Computed values

We ran HSE06 on cadmium substituting for silicon in 4H-silicon carbide in P6_3mc, #186 (4H polytype, charge 0, spin 1, on the hexagonal site of Si, about Cs symmetry, nucleus: Si with 4 C at 1.85 to 1.89 Å, 1.85 Å from the atom with the most spin, mean of 2 alike) (remark: rough, as it's sensitive to the k-mesh; the isotropic part lacks core polarization) and found that its weakest principal silicon-29 hyperfine coupling is 11.7 MHz, its intermediate-magnitude principal value of the ²⁹Si hyperfine tensor is 13.7 MHz and its ²⁹Si principal hyperfine coupling constant of largest magnitude is 14.2 MHz.